Simulation summary

HSE06 on r2SCAN geometries predicts that an O atom (bonded to 1 In, 1 Ga and 1 Zn; 3.78 Å from the defect) at an O vacancy (charge 0; the missing O was bonded to 1 In, 1 Ga and 1 Zn; nearest metals Zn at 1.6 Å, Ga at 1.6 Å, In at 2.2 Å, Ga at 3.2 Å and Ga at 3.7 Å) in amorphous In-Ga-Zn oxide (In:Ga:Zn = 3:2:1) (remark: such values missed their lab check; a learned potential made the glass) has a quadrupole coupling C_Q of ¹⁷O of 5.02 MHz. LAK on r2SCAN geometries predicts that hydrogen-doped Zn2SnO4 (P4122) (H on 1.56% of O sites, 7.7 × 10²⁰ H atoms per cm³) (periodic dopant array (neutral), site among 3 Zn and 1 Sn, lattice not relaxed for doping (undoped r2SCAN), site symmetry 1, without SOC) (remark: not checked against measurements) has a Fermi level above the conduction band edge (undoped host with as many electrons in jellium) of 0.947 eV. r2SCAN with half a core hole gives an O atom (of a hydroxyl; neighbours Ga at 1.91 Å (which has 5 O), Zn at 2.07 Å (5 O); H at 0.971 Å; 0.97 Å from the defect) at interstitial H (charge +1; as a hydroxyl; nearest metals Ga at 2.3 Å, Ga at 2.4 Å, Zn at 2.5 Å, Zn at 2.9 Å and Ga at 3.1 Å) in amorphous oxide with a metal composition of In:Ga:Zn = 1:3:2 (broadening = 1 eV, energy calibrated to expt. ZnO peak) (remark: such values missed their lab check; a learned potential made the glass; includes a lasting rearrangement of the glass) an onset of the O K-edge absorption (where the cross-section reaches 0.25 Mb) of 534.39 eV, a centroid of the O K-edge absorption (over 528 to 548 eV) of 540.23 eV, a peak energy of the O K-edge absorption (1st of 3 peaks) of 536.7 eV, a peak energy of the O K-edge absorption (2nd of 3 peaks) of 539.7 eV and a peak energy of the O K-edge absorption (3rd of 3 peaks) of 542.1 eV. harmonic transition-state theory on RPBE//rev-vdW-DF2 predicts that the reaction Al(dmap)(CH3)2* → Al(CH3)2* + dmap* on Al/Ni-terminated NiAl(110) precovered with 2.4 dmap per nm² (1.64 nm² cell, dmap: 1-dimethylamino-2-propoxide) (remark: the layer has a lower arrangement that the search missed; the layer rearranges into a higher form than its reference, and a lower one may exist; may be too fast, as any rise to the separated fragments isn't counted; the reactant is unbound in this method, so this means little) has a log10 of the forward rate constant in s⁻¹ (200 °C) of -19.4, a log10 of the forward rate constant in s⁻¹ (300 °C) of -14.1 and a log10 of the forward rate constant in s⁻¹ (400 °C) of -10.3. r2SCAN meta-GGA predicts that diffusive transport of oxygen in the bulk of molybdenum (remark: this method missed its lab check) has an energy of the substitutional O above the most stable state of O there of 0.33 eV. HISS + transition-state theory with a kT/h prefactor gives V_O near the a-Al2O3/1L-MoS2 interface (2.1 Å into the amorphous Al2O3 from interface 1, total charge 0, reaction: the O vacancy + H2 → 2 H on its cations) (remark: one path at one site in one model; may include a change elsewhere in the stack; not checked against measurements) a log10 of the zero-point-corrected forward rate per second (at 125 °C) of 5.8, a log10 of the zero-point-corrected forward rate per second (at 400 °C) of 8.9, a log10 of the zero-point-corrected reverse rate per second (at 125 °C) of -8.5 and a log10 of the zero-point-corrected reverse rate per second (at 400 °C) of 0.5. r2SCAN ΔSCF on r2SCAN+rVV10 geometries gives a C atom (bonded to H, N and 2 C; one of 2 alike) of intact adsorbed SiH3(NiPr2) on bare m-HfO2(-111) surface (coverage = 0.76/nm2) (remark: its lab check passed, but had no case like this; at best metastable, as a reacted form is lower) a core-level C 1s binding energy (from the vacuum level of the adsorbate-free surface, calibrated to one measured line) of 290.62 eV. DD-PBE0 on HSE06 geometries gives Ni on Hf's site in HfSiO4 in I41/amd (charge -1, spin 3/2, about Cs symmetry, nucleus: O with 1 Si at 1.63 Å, 1 Ni at 2.10 Å and 1 Hf at 2.21 Å, 2.1 Å from the atom with the most spin, mean of 2 alike) (remark: the sign means little, as η is near 1) a quadrupole coupling eQVzz/h of ¹⁷O of -4.16 MHz. harmonic transition-state theory on optB88-vdW//rev-vdW-DF2 predicts that the reaction Si3H8* → SiH3SiH2* + SiH3* on Ni-terminated δ-Ni2Si(100) (axes b < a < c) precovered with 13.4 Si per nm² (A = 1.05 nm²) (remark: the same calculation in rev-vdW-DF2 missed its lab check on clean surfaces' barriers; the surface itself rearranges) has a log10 of the forward rate constant in s⁻¹ (200 °C) of 4.2, a log10 of the forward rate constant in s⁻¹ (300 °C) of 5.6, a log10 of the forward rate constant in s⁻¹ (400 °C) of 6.5, a log10 of the backward rate constant in s⁻¹ (300 °C, per site at unit coverages) of -6.0 and a log10 of the reaction probability per collision from the gas (300 °C) of -4.9. HSE06 hybrid DFT predicts that an O vacancy near the interface of GeO2 on Ge(110) (0.6 Å into the amorphous GeO2 from interface 1, at a site bonded to 2 Ge) (remark: one site in one model; one charge is only metastable; this method missed its lab check) has a transition level above valence band of Ge (+2/+1) of -0.52 eV, a transition level below conduction band of Ge (+2/+1) of 1.18 eV, a transition level above valence band of amorphous GeO2 (+2/+1) of 2.69 eV, a transition level below conduction band of amorphous GeO2 (+2/+1) of 2.50 eV, a transition level above valence band of Ge (+2/0) of -0.68 eV and a transition level below conduction band of Ge (+2/0) of 1.34 eV. ωB97X-D3(BJ) predicts that the gas-phase reaction MoH2Cp2 + SiF(OSiH3)3 → MoH2CpF + Si(OSiH3)3(cyclo[CHCHCHCHCH]) (second reactant: a molecular model of a fluoride; surface modeled: silica) has a reaction entropy at 298 K and 1 bar of 25.0 J/(mol K) and a zero-point contribution to the reaction enthalpy of -6.0 kJ/mol. r2SCAN meta-GGA gives SiC in F-43m (under a constant hydrostatic tension of 2 GPa, in tension along [100], other stresses relaxed, stress and strain counted from the hydrostatic state) (remark: not checked against measurements) an ideal tensile strength (first peak of the true stress) of 94.8 GPa and an engineering tensile strain at the peak stress of 35 %. DFT-LDA predicts that layered-perovskite (Ruddlesden–Popper) Sr5Ti4O13 with 2 Ti→Al substitutions and 1 O vacancy per 2 formula units (lowest-energy arrangement found, stress-free, space group C2, axes of the ideal Ruddlesden-Popper cell with a ≤ b, single domain at 0 K, clamped strain) (remark: the same calculation in r2SCAN+rVV10 missed its lab check) has a mean static permittivity of 63.2, a static permittivity along a of 79.5, a static permittivity along b of 80.6 and a static permittivity along c of 29.4. HSE06 hybrid DFT gives Ti-site Co in anatase titanium(IV) oxide (charge +1, spin 1, about Cs symmetry, nucleus: O with 1 Co at 1.90 Å and 2 Ti at 1.92 to 1.98 Å, 1.9 Å from the atom with the most spin, mean of 2 alike) (remark: a lower, rearranged state exists) an isotropic ¹⁷O hyperfine coupling a of -2.06 MHz, an axial ¹⁷O hyperfine coupling b (A∥ = a + 2b) of 2.40 MHz, a quadrupole coupling eQVzz/h of ¹⁷O of -5.42 MHz, a field-gradient asymmetry η of 0.22, a net spin on the atom (in its Voronoi cell) of -0.018 electrons and a net p spin on the atom (in its PAW sphere) of -0.015 electrons. r2SCAN ΔSCF on r2SCAN+rVV10 geometries predicts that a surface O atom (bonded to 3 Zr, and to Hf of the adsorbate; 0.8 Å below the adsorbate-free surface's top heavy atom) beside intact adsorbed HfCp(NMe2)3 on hydroxylated monoclinic ZrO2(-111), with 4.5 bridging OH per nm² (coverage 0.75 per nm²) (remark: its lab check passed, but had no case like this; partly dissociated, with a bond stretched by over 18%; at best metastable, as a reacted form is lower; a bond of the surface opens) has a core-level O 1s binding energy (from the vacuum level of the adsorbate-free surface, calibrated to one measured line) of 534.43 eV, a core-level O 1s binding-energy shift (relative to the substrate's own line) of -0.23 eV, an initial-state part of the O 1s shift (relative to the substrate's own line) of -0.10 eV and a final-state (screening) part of the O 1s shift (relative to the substrate's own line) of -0.13 eV. LAK ΔSCF on r2SCAN geometries gives a Zn atom (with a share of the trapped electrons; neighbours O at 2.07, 2.18, 2.26 and 2.38 Å; nearest metal In at 2.68 Å; 5.28 Å from the defect) at interstitial H (charge -1; as a hydroxyl; nearest metals In at 2.3 Å, Zn at 2.3 Å, Zn at 2.6 Å, In at 2.7 Å and In at 2.8 Å) in amorphous In-Ga-Zn oxide (In:Ga:Zn = 3:1:1) (remark: not checked against measurements; a learned potential made the glass; it may ionize in a larger cell; metals trap two of the electrons, and in HSE06 such forms are almost never as stable as charge +1; without the cell's charged background, about 0.2 eV higher per unit of positive charge) a core-level Zn 2p binding-energy shift (relative to its element's mean in the defect-free film) of 0.07 eV. r2SCAN+rVV10 gives the reaction Si-C + HBr → Si-Br + H-C of one molecule with one Si-C bond in amorphous Si40C44H60 (SiC:H, [H] = 42 at.%) (at one 1.88 Å bond picked for a low transition state, with the attacked Si bonded to 3 C and 1 Si, and the leaving C to 2 H and 2 Si at angles of 111°, 111° and 112° to the bond, in the product) (remark: the glass is a bond-switching model) a Bader charge of the attacked Si of 1.77 e, a Bader charge of the leaving C of -0.73 e, a Bader charge of the molecule's Br of -0.68 e and a Bader charge of the transferred H of 0.02 e. r2SCAN on r2SCAN+rVV10 geometries gives a C atom (in C5H5Mg; bonded to H, 2 C and Mg; one of 5 alike) of the adsorbed product of the step O-H* + MgCp2 → O-Mg(C5H5)* + CpH on ZnO(10-10) (wurtzite), hydroxylated, with 3.0 terminal OH/nm², 3.0 bridging OH/nm² and 3.0 H2O/nm² (coverage = 0.75/nm2) (remark: the product may have lower forms) a Bader charge of C (ground state) of -0.24 e, a Bader charge of C (with the core hole, counting its charge) of -1.30 e, an adsorbate's gain of Bader electrons with the core hole (which overstates the charge transfer) of 0.11 and a range of the initial-state C 1s shifts over the like atoms (highest less lowest) of 0.10 eV. r2SCAN meta-GGA predicts that Ru on Os's site at the I2 stacking fault on (0001) in Os in P63/mmc (remark: not checked against measurements) has a segregation energy (on the site nearest the fault plane, negative if bound) of -0.040 eV. DD-r2SCAN gives a vacancy–Hf defect pair (V_Ga–Hf_In) in indium gallium zinc oxide in P2/m, monoclinic (ordered cation arrangement, at the In site with 6 O nearest neighbours, mean distance 2.19 Å, net magnetization 1 μB in charge state +1 and 2 μB in charge state 0, metastable structure in charge state +1) (remark: may be a broken-symmetry spin state; one charge is never the lowest (negative U)) a transition level above valence band (+1/0) of 1.03 eV and a transition level below conduction band (+1/0) of 3.06 eV. PBEsol + defect scattering theory predicts that a vacancy–N defect pair (V_Al–N_i) in Al4Ca in I4/mmm, tetragonal (vacancy on the 4e Al site, in a hole beside the vacant site) (remark: not checked against measurements; less reliable, as a host atom has left its site) has a residual resistivity in the dilute limit (averaged over directions) of 37.9 μΩ cm per at.%. r2SCAN+rVV10 predicts that P42/nmc HfO2 with S replacing 6.25% of the anions (relaxed lattice, Hf32O60S4 simulation cell) (remark: the tetragonal cell is distorted, and is tetragonal only on average) has a mean Bader charge of Hf of 2.70 e, a mean Bader charge of O of -1.36 e and a mean Bader charge of S of -1.17 e. HSE06 on r2SCAN geometries gives an O atom (bonded to 3 Ga; 2.60 Å from the defect) at an O vacancy holding two H (charge +2; as one H on metal and a hydroxyl; the missing O was bonded to 2 In and 1 Ga; nearest metals Ga at 1.9 Å, In at 2.3 Å, In at 2.4 Å, In at 3.4 Å and Ga at 3.5 Å) in a-In-Ga-O (cation ratio In:Ga = 1:2) (remark: such values missed their lab check; a learned potential made the glass; includes a lasting rearrangement of the glass) a quadrupole coupling C_Q of ¹⁷O of 4.93 MHz. PBEsol ΔSCF on r2SCAN+rVV10 geometries predicts that a surface Si atom (bonded to 3 O, and to C of the adsorbate; 1.4 Å below the adsorbate-free surface's top heavy atom) beside reacted CF2 (turned into CF3 (with F from the slab, on Si)) on α-cristobalite-type SiO2(101) with a surface fluorine concentration of 4.9 × 10¹⁸ atoms m⁻² (coverage = 0.61/nm2) (remark: its lab check passed, but had no case like this; other products may be lower) has a core-level Si 2p3/2 binding energy (from the vacuum level of the adsorbate-free surface, calibrated to one measured line) of 109.14 eV and a core-level Si 2p3/2 binding-energy shift (relative to the substrate's own line) of -0.36 eV. r2SCAN+rVV10 with PBEsol's Born charges and ε∞ gives rock-salt BaO with 2 Ca for Ba in 16 formula units (one quasi-random cell, stress-free, space group Fmmm, pseudocubic axes a ≤ b ≤ c, single domain at 0 K and fixed strain) (remark: this method missed its lab check; a very soft mode makes the permittivity uncertain along one axis; functionals disagree on whether it's polar; its symmetry isn't settled) a lowest principal static permittivity of 426, a middle principal static permittivity of 456 and a lower bound on the highest principal static permittivity of 260. r2SCAN meta-GGA gives Br trapped at a vacancy in Ta in Im-3m (Br next to 11 Ta) a vibrational energy ħω of Br in the fixed host (lowest of three modes) of 7 meV, a vibrational energy ħω of Br in the fixed host (middle of three modes) of 10 meV and a vibrational energy ħω of Br in the fixed host (highest of three modes) of 15 meV. HSE06 on r2SCAN geometries gives InAlP2 (P-4m2) with C on 12.5% of the In sites (1.4×10²¹ cm⁻³) (ordered alloy, periodic array of neutral dopants, at the undoped r2SCAN lattice, site symmetry m, no spin-orbit coupling) (remark: not checked against measurements; another form is close in energy, and other methods may prefer it; one dopant per cell can't show mixed charge states) a number of free carriers per dopant in the host's bands of 0.00. r2SCAN+rVV10//rev-vdW-DF2 predicts that the reaction SiCl2CH3* → CH3* + SiCl2* on Co/Si-terminated CoSi2(110) (remark: not checked against measurements) has a reaction energy (each species adsorbed separately) of 0.31 eV. a collision-limit estimate on PBE0-D3(BJ) predicts that the gas-phase reaction Zr(OMe)4(NMe3) → Zr(OMe)4 + NMe3 (remark: not checked against measurements) has a log10 of an upper bound on the high-pressure rate constant in s⁻¹ (200 °C) of 10.9, a log10 of an upper bound on the high-pressure rate constant in s⁻¹ (300 °C) of 12.1 and a log10 of an upper bound on the high-pressure rate constant in s⁻¹ (400 °C) of 12.9. transition-state theory with Eckart tunneling on r2SCAN-D4//ωB97X-D3(BJ) predicts that the homogeneous gas reaction NbF5 + GeH2 → Nb(GeH2F)F4 (bond insertion) (remark: the same calculation in ωB97M-V missed its lab check on rates; in ωB97M-V at 300 °C it's limited by collisions, so only an upper bound; overstated, as the saddle lies below the reactants; may be far slower at low pressure) has a log10 of the rate constant in cm³ molecule⁻¹ s⁻¹ (100 °C, high-pressure limit) of -9.5, a log10 of the rate constant in cm³ molecule⁻¹ s⁻¹ (200 °C, high-pressure limit) of -9.5, a log10 of the rate constant in cm³ molecule⁻¹ s⁻¹ (300 °C, high-pressure limit) of -9.4 and a log10 of the rate constant in cm³ molecule⁻¹ s⁻¹ (400 °C, high-pressure limit) of -9.4. LDA + Kubo-Greenwood on PBEsol geometries predicts that a random distribution of Ar on the W sublattice of wolfram in Im-3m, cubic (N_defects/N_sites = 3.0/100, static ions, directional average) (remark: spin-orbit coupling, which is left out, would probably raise it) has a residual resistivity of 33.7 μΩ cm and a residual resistivity per defect concentration of 11 μΩ cm per % of sites. HSE06 ΔSCF on r2SCAN+rVV10 geometries predicts that a surface F atom (bonded to Si of the adsorbate; 0.2 Å above the adsorbate-free surface's top heavy atom) beside reacted Si(OEt)4 (split into C6H15FO3Si (with F from the slab, with no bond to the surface) and C2H5O (on Si)) on Si(100)-(2×1):F with F–Si–Si–F dimers (coverage = 0.85/nm2) (remark: its lab check passed, but had no case like this; other products may be lower) has a core-level F 1s binding energy (from the vacuum level of the adsorbate-free surface, calibrated to one measured line) of 691.63 eV.